Computed values

## Nb6FeSn in Pm-3, Co substituting for Fe, 1 in 4
GGA-PBEsol results
remark: doubtful
total spin magnetic moment of the cell: 2.677 Bohr magnetons

## hexagonal GaS, hafnium dopant on a gallium site (Hf_Ga), on 1 of 16 sublattice sites
LDA results
remark: doubtful
total spin magnetic moment of the cell: 0.000 Bohr magnetons
maximum local spin moment: 0.000 Bohr magnetons

## MgCd3Zn2O6 in Cm, nickel dopant on a zinc site (Ni_Zn) (site 1 of 2), on 1 of 4 sublattice sites
N12 results
total spin magnetic moment of the cell: 2.042 Bohr magnetons
maximum local spin moment: 1.480 Bohr magnetons

## CaO, gold dopant on a calcium site (Au_Ca), on 1 of 16 sublattice sites
r²SCAN results
total spin magnetic moment of the cell: 1 Bohr magnetons
maximum local spin moment: 0.412 Bohr magnetons

## MgHgO2 in R-3m, Ag substituting for Hg, 1 in 13
optB88-vdW results
total spin magnetic moment of the cell: 0.988 Bohr magnetons
maximum local spin moment: 0.205 Bohr magnetons

## Ga4Al2PAs5 in R3, neutral aluminum vacancy (V_Al) (site 2 of 2), supercell of 48 atoms
r2SCAN+rVV10 results
remark: doubtful: the moment doesn't fit the electron count, so bands are partly filled on this k-mesh
total spin magnetic moment of the cell: 2.25 Bohr magnetons
maximum local spin moment: 0.256 Bohr magnetons

## Sr2Bi2O7 in Imma, titanium dopant on a bismuth site (Ti_Bi) (site 1 of 2), on 1 of 8 sublattice sites
SOGGA results
total spin magnetic moment of the cell: 1 Bohr magnetons
maximum local spin moment: 0.549 Bohr magnetons

## 1T-HfS2 in P-3m1, Au substituting for Hf, 1 in 9
LDA+SOC results
total spin magnetic moment of the cell: 0.989 Bohr magnetons
maximum local spin moment: 0.197 Bohr magnetons
maximum on-site orbital magnetic moment (absolute value): 0.075 Bohr magnetons

## LiCa4B3N6 in Im-3m, Si substituting for B, 1 in 6
GGA-PBEsol results
total spin magnetic moment of the cell: 1 Bohr magnetons
maximum local spin moment: 0.144 Bohr magnetons

## InAl5N6 in P3m1, neutral N vacancy (site 6 of 6), 48-atom cell
GGA-PBEsol results
remark: doubtful
total spin magnetic moment of the cell: 0.187 Bohr magnetons
maximum local spin moment: 0.019 Bohr magnetons

## CrN2 in P63/mmc, neutral nitrogen vacancy (V_N), supercell of 54 atoms
GGA-PBEsol results
remark: doubtful: the moment doesn't fit the electron count, so bands are partly filled on this k-mesh
total spin magnetic moment of the cell: 0.778 Bohr magnetons
maximum local spin moment: 0.111 Bohr magnetons

## Ga2Al3P3Sb2 in Imm2, neutral Ga-on-P antisite (next to 4 Al), 30-atom cell
GGA-PBEsol results
remark: doubtful: it relaxed to a cell whose proportions differ from the given one's by over 8%
total spin magnetic moment of the cell: 0.333 Bohr magnetons
maximum local spin moment: 0.052 Bohr magnetons